V_O + 2 F near the a-La₂O₃/a-HfO₂ interface, a-HfO₂ side of interface 1, d = 0.5 Å by r2SCAN (remark: one site in one model; shallow levels aren't counted; includes a wider rearrangement of the stack; its depth differs with its charge) → energetically favored charge state with the Fermi level at the top of the valence band of amorphous La₂O₃ 3 e, charge state of lowest formation energy at the conduction band minimum of amorphous La₂O₃ 0.00 e